Calculated properties

Cu$_2$SeBr [I-42d] by HSE => volume per atom 22.4 Å³ per atom
TaV$_3$O$_6$ [R3] by r2SCAN+U => bulk modulus K 187 GPa
Ga$_2$O$_3$ [C2/m], temperature: 300 by Boltzmann equation in PET-MAD, on a structure that the potential relaxed and DFT didn't => orientationally averaged κ$_{ph}$ at T = 300 K from the BTE with MLIP force constants 15.91 W/(m K), κ$_{ph}$ at 300 K along the most thermally conductive direction, from the BTE using a machine learning potential (MLP) 20.42 W/(m K), lattice thermal conductivity along the least conductive direction at 300 K (BTE, machine-learned potential) 11.08 W/(m K), MLIP-based Boltzmann-transport lattice thermal conductivity anisotropy (highest/lowest direction) at 300 K 1.84, isotropic average of κ$_l$ at 300 K in the absence of isotopic disorder (MLFF-based Boltzmann transport calculation) 16.08 W/(m K), avg. phonon linewidth/frequency (300 K, BTE, ML potential) 1.41 % [measured: Ga2O3 (β, C2/m): thermal conductivity 21 W/(m K)]
MgB$_4$ [Pnma] by AMSET without the carriers' screening of phonons (r2SCAN's bands fitted to HSE06's, with spin-orbit coupling) => ratio of POP to total scattering rate for electrons in the pristine crystal at T = 600 K 97 %, thermoelectric power factor (PF) anisotropy ratio, best/worst axis, with electron doping optimised for the best axis (AMSET, T = 600 K) 8.4, peak n-type thermoelectric power factor S²σ at 600 K along the most favorable axis, from AMSET 64.8 μW/(cm K²), electrical conductivity at an electron concentration of 10¹⁹ cm⁻³ and 600 K (AMSET) 37 S/cm, μ$_n$ from AMSET at 600 K and 10¹⁹ electrons/cm³ 23 cm2/V·s
Sc$_2$In$_2$Se [R-3m] by r²SCAN => second-largest principal plasma energy ħω_p as a fraction of the largest 1, flat-surface solar absorptance 42 %, visible light transmission (VLT) at 10 nm film thickness 37 %, plasmonic figure of merit −ε′/ε″ at 633 nm 0.24, reflectivity at 633 nm 55 %, reflectivity difference ΔR between polarisations at λ = 633 nm 10 points
Sc$_4$As$_3$Se [Cmmm] by r²SCAN => volume per atom 20.5 Å³ per atom
Hg$_2$In$_5$Te$_2$ [Cmce], (112) surface by r2SCAN+rVV10 => γ$_{surf}$ 0.45 J/m^2
ScGaO$_3$ [P6$_3$cm] by r2SCAN+rVV10 => bulk modulus K 202 GPa